Relaxed structures from a DFT study of Ni(CH2CHCH2)2 adsorbed on Ni/Si-terminated NiSi(111) precovered with 5.2 CH3 per nm²

They can include metastable forms and reference structures, such as a clean host or a free molecule. Learned potentials proposed many of the starting structures, and made any amorphous part.

A slab (C12H28Ni43Si48), relaxed in rev-vdW-DF2 with the first 51 atoms held:
131
Lattice="12.2077 0 0 -3.6401 9.4845 0 0 0 27.5" pbc="T T F"
Si 10.925 0.632 6
Si 5.643 3.794 6
Si 0.36 6.955 6
Ni 10.224 2.833 6.214
Ni 4.942 5.995 6.214
Ni -0.341 9.156 6.214
Si 5.426 0.475 6.349
Si 0.144 3.637 6.349
Si 7.069 6.798 6.349
Si 1.746 1.488 6.425
Si 8.671 4.65 6.425
Si 3.389 7.811 6.425
Ni 3.874 2.291 6.56
Ni -1.409 5.453 6.56
Ni 5.516 8.614 6.56
Si 8.455 1.331 6.774
Si 3.172 4.492 6.774
Si -2.11 7.654 6.774
Ni 6.365 2.25 7.511
Ni 1.083 5.412 7.511
Ni 8.008 8.573 7.511
Ni -0.119 1.743 7.78
Ni 6.806 4.905 7.78
Ni 1.523 8.066 7.78
Si 9.998 2.662 8.517
Si 4.716 5.824 8.517
Si -0.567 8.985 8.517
Ni 2.372 1.702 8.731
Ni 9.297 4.863 8.731
Ni 4.015 8.025 8.731
Si 6.102 0.357 8.942
Si 4.499 2.505 8.866
Si 0.82 3.518 8.942
Si -0.783 5.667 8.866
Si 7.745 6.68 8.942
Si 6.142 8.828 8.866
Ni 8.229 1.16 9.077
Ni 2.947 4.321 9.077
Ni -2.336 7.483 9.077
Si 0.603 0.2 9.291
Si 7.528 3.361 9.291
Si 2.246 6.522 9.291
Ni 10.721 1.119 10.028
Ni 5.438 4.28 10.028
Ni 0.156 7.441 10.028
Ni 4.236 0.612 10.296
Ni -1.046 3.773 10.296
Ni 5.879 6.934 10.296
Si 2.147 1.531 11.033
Si 9.072 4.692 11.033
Si 3.789 7.854 11.033
Ni 8.362 6.905 11.192
Ni 6.694 0.548 11.328
Si 5.236 2.396 11.323
Ni 1.441 3.751 11.336
Si -0.102 5.562 11.335
Si 8.85 1.366 11.442
Si 3.602 4.55 11.422
Si -1.727 7.683 11.414
Si 6.773 8.712 11.405
Ni 2.077 6.331 11.544
Ni 0.387 0.012 11.567
Ni 7.379 3.216 11.596
Si -0.32 2.217 11.749
Si 6.593 5.41 11.755
Si 1.087 8.509 11.835
Ni 3.405 2.572 12.717
Ni 9.831 3.114 12.709
Ni -0.89 9.415 12.681
Ni -1.886 5.768 12.842
Ni 4.426 6.25 12.82
Ni 4.96 8.982 12.925
Ni 2.707 8.13 13.254
Ni 0.645 5.522 13.436
Ni 5.842 2.492 13.47
Si 8.257 6.611 13.507
Ni 7.39 8.817 13.536
Si 1.452 3.386 13.7
Si 4.436 0.836 13.921
Ni -0.361 1.859 13.927
Ni 6.496 4.969 13.869
Si -0.562 7.405 13.898
Si 7.925 3.101 14.003
Si -2.766 9.41 14.087
Si 9.618 1.179 14.178
Si 4.313 4.139 14.21
Si -0.978 4.153 14.285
Si 5.926 7.236 14.291
Si 6.97 0.632 14.355
Si 2.626 6.016 14.35
Ni 2.387 1.486 14.855
C 7.787 4.11 15.661
H 6.935 4.838 15.739
C -0.39 8.047 15.713
H 0.667 8.341 15.795
H 8.691 4.683 15.881
C -2.736 8.729 15.917
C 9.966 1.256 16.087
C 4.36 3.612 16.118
H -2.923 7.648 16.051
C -1.323 9.177 16.071
C -1.143 4.435 16.172
C 2.568 6.449 16.221
C 5.871 7.227 16.207
C 6.822 0.529 16.279
H 11 1.589 16.283
H 5.4 3.327 16.313
H -1.624 5.41 16.341
H 1.65 3.607 16.403
H -0.539 7.192 16.401
H 2.331 7.51 16.358
H 9.876 0.241 16.493
C 3.464 2.478 16.471
H 7.582 3.393 16.473
H -3.469 9.317 16.488
H 5.805 0.212 16.556
H 9.285 1.92 16.637
C 2.079 2.618 16.568
H -0.139 4.486 16.615
H 5.628 6.232 16.607
H 6.865 7.508 16.587
H 5.133 7.932 16.607
H 6.989 1.512 16.742
H 10.493 3.67 16.709
H 4.132 4.489 16.741
H 1.771 5.862 16.704
H 3.509 6.259 16.749
H 3.886 9.308 16.737
H 3.941 1.614 16.94
H 2.569 0.157 17.038
H 1.475 1.95 17.187

A slab (C12H28Ni43Si48), relaxed in rev-vdW-DF2 with the first 51 atoms held:
131
Lattice="12.2077 0 0 -3.6401 9.4845 0 0 0 27.5" pbc="T T F"
Si 10.925 0.632 6
Si 5.643 3.794 6
Si 0.36 6.955 6
Ni 10.224 2.833 6.214
Ni 4.942 5.995 6.214
Ni -0.341 9.156 6.214
Si 5.426 0.475 6.349
Si 0.144 3.637 6.349
Si 7.069 6.798 6.349
Si 1.746 1.488 6.425
Si 8.671 4.65 6.425
Si 3.389 7.811 6.425
Ni 3.874 2.291 6.56
Ni -1.409 5.453 6.56
Ni 5.516 8.614 6.56
Si 8.455 1.331 6.774
Si 3.172 4.492 6.774
Si -2.11 7.654 6.774
Ni 6.365 2.25 7.511
Ni 1.083 5.412 7.511
Ni 8.008 8.573 7.511
Ni -0.119 1.743 7.78
Ni 6.806 4.905 7.78
Ni 1.523 8.066 7.78
Si 9.998 2.662 8.517
Si 4.716 5.824 8.517
Si -0.567 8.985 8.517
Ni 2.372 1.702 8.731
Ni 9.297 4.863 8.731
Ni 4.015 8.025 8.731
Si 6.102 0.357 8.942
Si 4.499 2.505 8.866
Si 0.82 3.518 8.942
Si -0.783 5.667 8.866
Si 7.745 6.68 8.942
Si 6.142 8.828 8.866
Ni 8.229 1.16 9.077
Ni 2.947 4.321 9.077
Ni -2.336 7.483 9.077
Si 0.603 0.2 9.291
Si 7.528 3.361 9.291
Si 2.246 6.522 9.291
Ni 10.721 1.119 10.028
Ni 5.438 4.28 10.028
Ni 0.156 7.441 10.028
Ni 4.236 0.612 10.296
Ni -1.046 3.773 10.296
Ni 5.879 6.934 10.296
Si 2.147 1.531 11.033
Si 9.072 4.692 11.033
Si 3.789 7.854 11.033
Ni 6.734 0.593 11.245
Ni 1.44 3.736 11.187
Ni 8.339 6.91 11.273
Si 8.87 1.384 11.447
Si 5.178 2.384 11.395
Si 3.573 4.516 11.423
Si 6.827 8.731 11.38
Si -0.141 5.556 11.452
Ni 2.038 6.321 11.544
Si -1.708 7.667 11.46
Ni 0.419 0.047 11.614
Ni 7.345 3.19 11.564
Si 6.624 5.384 11.701
Si 1.341 8.543 11.745
Si -0.34 2.237 11.752
Ni -0.803 9.46 12.646
Ni 4.461 6.238 12.685
Ni 3.311 2.609 12.827
Ni 4.976 8.897 12.799
Ni 9.657 3.068 12.875
Ni -2.06 5.776 12.875
Ni 5.832 2.48 13.543
Si 1.289 3.494 13.51
Ni 7.43 8.736 13.535
Si 6.61 0.277 13.583
Ni 0.499 5.684 13.611
Ni 6.496 5.023 13.824
Ni -0.419 1.819 13.882
Si 2.552 6.52 13.891
Ni 1.144 8.256 13.901
Si -2.693 9.357 14.046
Si 9.591 1.024 14.134
Si 4.338 4.238 14.088
Si -1.027 7.488 14.068
Si 4.239 1.002 14.242
Si 7.833 3.251 14.278
Si -1.06 4.139 14.281
Si 8.345 6.661 14.251
Si 5.844 7.242 14.261
C 0.722 0.964 15.661
H -0.155 1.683 15.701
Ni 0.632 6.927 15.825
H 1.597 1.559 15.937
C 9.449 0.901 16.047
C 4 4.185 15.98
C 4.124 0.679 16.138
C 5.33 7.195 16.106
C 7.621 3.33 16.209
H 3.279 3.381 16.18
C -1.277 4.366 16.179
H 1.435 4.391 16.224
C 8.598 6.768 16.181
H 4.258 7.436 16.199
H 9.894 4.693 16.297
H 10.211 0.182 16.374
H 3.075 0.577 16.447
H 8.466 0.554 16.393
H 6.961 4.179 16.439
H 3.601 5.121 16.382
H -2.547 6.896 16.434
H 2.308 8.94 16.411
H 0.47 0.247 16.462
H 9.675 1.857 16.53
H 7.1 2.411 16.515
H 4.93 3.94 16.512
H 5.496 6.194 16.524
C 1.22 8.907 16.545
H 8.059 7.65 16.559
H 4.547 1.535 16.695
H -1.201 3.377 16.667
H 8.207 5.895 16.721
H 5.898 7.901 16.719
H 8.527 3.436 16.815
C 1.012 5.163 16.867
C -0.361 5.311 16.898
C 0.719 8.043 17.521
H 1.653 5.502 17.682
H -0.817 5.887 17.71
H -0.29 8.212 17.913
H 1.398 7.508 18.191

A slab (C12H28Ni43Si48), relaxed in rev-vdW-DF2 with the first 51 atoms held:
131
Lattice="12.2077 0 0 -3.6401 9.4845 0 0 0 27.5" pbc="T T F"
Si 10.925 0.632 6
Si 5.643 3.794 6
Si 0.36 6.955 6
Ni 10.224 2.833 6.214
Ni 4.942 5.995 6.214
Ni -0.341 9.156 6.214
Si 5.426 0.475 6.349
Si 0.144 3.637 6.349
Si 7.069 6.798 6.349
Si 1.746 1.488 6.425
Si 8.671 4.65 6.425
Si 3.389 7.811 6.425
Ni 3.874 2.291 6.56
Ni -1.409 5.453 6.56
Ni 5.516 8.614 6.56
Si 8.455 1.331 6.774
Si 3.172 4.492 6.774
Si -2.11 7.654 6.774
Ni 6.365 2.25 7.511
Ni 1.083 5.412 7.511
Ni 8.008 8.573 7.511
Ni -0.119 1.743 7.78
Ni 6.806 4.905 7.78
Ni 1.523 8.066 7.78
Si 9.998 2.662 8.517
Si 4.716 5.824 8.517
Si -0.567 8.985 8.517
Ni 2.372 1.702 8.731
Ni 9.297 4.863 8.731
Ni 4.015 8.025 8.731
Si 6.102 0.357 8.942
Si 4.499 2.505 8.866
Si 0.82 3.518 8.942
Si -0.783 5.667 8.866
Si 7.745 6.68 8.942
Si 6.142 8.828 8.866
Ni 8.229 1.16 9.077
Ni 2.947 4.321 9.077
Ni -2.336 7.483 9.077
Si 0.603 0.2 9.291
Si 7.528 3.361 9.291
Si 2.246 6.522 9.291
Ni 10.721 1.119 10.028
Ni 5.438 4.28 10.028
Ni 0.156 7.441 10.028
Ni 4.236 0.612 10.296
Ni -1.046 3.773 10.296
Ni 5.879 6.934 10.296
Si 2.147 1.531 11.033
Si 9.072 4.692 11.033
Si 3.789 7.854 11.033
Ni 6.736 0.591 11.213
Ni 1.442 3.752 11.226
Ni 8.339 6.913 11.32
Si 5.181 2.387 11.405
Si 3.576 4.532 11.428
Si -0.118 5.557 11.383
Si -1.712 7.71 11.428
Si 6.795 8.732 11.403
Si 8.869 1.379 11.457
Ni 0.405 0.028 11.574
Ni 7.348 3.185 11.553
Ni 2.035 6.37 11.569
Si -0.312 2.236 11.715
Si 6.614 5.383 11.722
Si 1.339 8.576 11.786
Ni 4.404 6.279 12.721
Ni -0.803 9.478 12.707
Ni 3.329 2.612 12.826
Ni 9.662 3.076 12.849
Ni -2.011 5.709 12.82
Ni 4.928 8.922 12.831
Si 6.596 0.404 13.543
Ni 0.496 5.594 13.54
Ni 7.419 8.764 13.544
Ni 5.821 2.593 13.559
Si 1.294 3.38 13.569
Ni -0.49 1.808 13.82
Ni 6.386 5.077 13.838
Si 2.525 6.47 13.948
Si -0.982 7.378 13.85
Si 0.865 0.049 13.995
Si 8.265 6.591 14.028
Ni 1.106 8.267 13.976
Si 9.578 1.031 14.146
Si 4.244 4.281 14.13
Si 7.844 3.426 14.207
Si 4.287 1.074 14.31
Si -1.016 4.042 14.3
Si 5.834 7.296 14.28
Ni -1.274 8.805 15.51
C 2.2 7.305 15.695
H 1.813 1.937 15.802
H 1.323 8.025 15.783
H 9.421 5.51 15.906
C 8.831 6.43 15.905
C 3.833 4.385 16.017
C 9.352 0.975 16.05
C 7.657 3.483 16.144
H 3.068 7.818 16.119
C 4.439 1.184 16.233
C -0.855 3.874 16.216
C 5.638 7.283 16.19
H 2.996 3.721 16.275
H 3.576 5.397 16.338
H 10.093 0.254 16.42
H 8.351 0.651 16.366
H 6.937 4.281 16.379
H 1.861 6.488 16.351
H 5.297 0.539 16.484
C 1.937 1.15 16.55
H 9.573 1.939 16.513
H 7.216 2.532 16.472
H -0.671 2.817 16.461
H 0.041 4.437 16.52
H 7.925 6.228 16.492
H 4.807 7.903 16.544
H 4.722 2.197 16.555
H 4.716 4.079 16.599
H 5.501 6.267 16.58
C -2.611 7.507 16.585
H 6.553 7.697 16.633
H 8.568 3.673 16.724
H -0.758 6.428 16.709
H 10.505 4.221 16.822
C 3.196 0.709 16.915
C -1.276 7.348 16.981
H 8.992 8.277 17.078
H 1.075 0.983 17.202
H 3.315 0.203 17.877
H -0.895 7.839 17.876

A slab (C12H28Ni43Si48), relaxed in rev-vdW-DF2 with the first 51 atoms held:
131
Lattice="12.2077 0 0 -3.6401 9.4845 0 0 0 27.5" pbc="T T F"
Si 10.925 0.632 6
Si 5.643 3.794 6
Si 0.36 6.955 6
Ni 10.224 2.833 6.214
Ni 4.942 5.995 6.214
Ni -0.341 9.156 6.214
Si 5.426 0.475 6.349
Si 0.144 3.637 6.349
Si 7.069 6.798 6.349
Si 1.746 1.488 6.425
Si 8.671 4.65 6.425
Si 3.389 7.811 6.425
Ni 3.874 2.291 6.56
Ni -1.409 5.453 6.56
Ni 5.516 8.614 6.56
Si 8.455 1.331 6.774
Si 3.172 4.492 6.774
Si -2.11 7.654 6.774
Ni 6.365 2.25 7.511
Ni 1.083 5.412 7.511
Ni 8.008 8.573 7.511
Ni -0.119 1.743 7.78
Ni 6.806 4.905 7.78
Ni 1.523 8.066 7.78
Si 9.998 2.662 8.517
Si 4.716 5.824 8.517
Si -0.567 8.985 8.517
Ni 2.372 1.702 8.731
Ni 9.297 4.863 8.731
Ni 4.015 8.025 8.731
Si 6.102 0.357 8.942
Si 4.499 2.505 8.866
Si 0.82 3.518 8.942
Si -0.783 5.667 8.866
Si 7.745 6.68 8.942
Si 6.142 8.828 8.866
Ni 8.229 1.16 9.077
Ni 2.947 4.321 9.077
Ni -2.336 7.483 9.077
Si 0.603 0.2 9.291
Si 7.528 3.361 9.291
Si 2.246 6.522 9.291
Ni 10.721 1.119 10.028
Ni 5.438 4.28 10.028
Ni 0.156 7.441 10.028
Ni 4.236 0.612 10.296
Ni -1.046 3.773 10.296
Ni 5.879 6.934 10.296
Si 2.147 1.531 11.033
Si 9.072 4.692 11.033
Si 3.789 7.854 11.033
Ni 6.709 0.577 11.245
Ni 1.428 3.738 11.238
Ni 8.354 6.899 11.231
Si 5.156 2.393 11.449
Si 3.582 4.519 11.449
Si -1.7 7.675 11.448
Si 8.865 1.353 11.451
Ni 7.32 3.156 11.533
Si -0.122 5.552 11.453
Ni 2.038 6.321 11.537
Si 6.8 8.714 11.452
Ni -3.245 9.477 11.527
Si 6.619 5.377 11.747
Si -0.308 2.214 11.754
Si 1.335 8.539 11.755
Ni 9.729 3.117 12.709
Ni 4.448 6.279 12.713
Ni -0.835 9.441 12.701
Ni 3.28 2.642 12.843
Ni -1.999 5.8 12.84
Ni 4.927 8.964 12.854
Si 6.506 0.267 13.622
Ni 5.781 2.523 13.628
Si 1.224 3.442 13.612
Ni 0.499 5.702 13.64
Si 8.154 6.598 13.598
Ni 7.433 8.866 13.626
Si 0.902 0.341 13.807
Si 7.821 3.459 13.829
Si 2.543 6.637 13.835
Ni -0.575 1.951 13.915
Ni 6.363 5.095 13.902
Ni 1.069 8.261 13.916
Si 9.517 1.113 14.2
Si 4.241 4.271 14.182
Si -1.055 7.438 14.182
Si 4.143 1.037 14.317
Si -1.131 4.208 14.323
Si 5.817 7.359 14.314
C 8.957 1.237 16.038
C 3.706 4.41 16.02
C -1.696 7.589 15.991
H 8.07 0.616 16.226
C 3.777 1.07 16.183
H 2.745 3.912 16.208
C -1.443 4.229 16.203
H -2.554 6.923 16.163
C 5.59 7.354 16.203
H -2.014 8.614 16.228
H 8.721 2.269 16.33
H 3.612 5.456 16.337
H 2.787 1.517 16.373
H 9.717 4.489 16.423
H 4.577 7.669 16.495
H 3.789 0.057 16.61
H -1.23 3.242 16.639
H 4.484 3.934 16.639
H 5.771 6.347 16.61
H 9.782 0.878 16.675
H 4.539 1.665 16.706
H -0.788 4.968 16.686
H -0.886 7.314 16.685
H 6.318 8.042 16.655
H 1.202 6.468 16.98
H 2.31 8.856 17.206
C 1.532 6.325 18.018
C 2.584 8.531 18.218
H 1.407 5.314 18.409
C 2.542 7.158 18.557
H -1.544 9.111 18.567
H 3.256 9.2 18.758
Ni 0.792 7.956 18.934
H -1.665 6.715 19.162
H 3.096 6.815 19.438
C -0.946 8.746 19.409
H 3.834 1.102 19.519
C -0.97 7.362 19.7
C 3.729 0.087 19.905
H -0.649 6.993 20.68
H 0.507 9.404 20.904
